DFT results

Q: What does SevenNet-0 (machine-learned potential) give for BaN6 in Fddd, no. 70?
A: The frequency of the lowest Γ-point optical mode (negative values denote imaginary frequencies) is 61.29 1/cm.

Q: What does BLYP give for HfTaIn4 in P4/mmm?
A: The frequency of the lowest Γ-point optical mode (negative values denote imaginary frequencies) is 52.12 1/cm.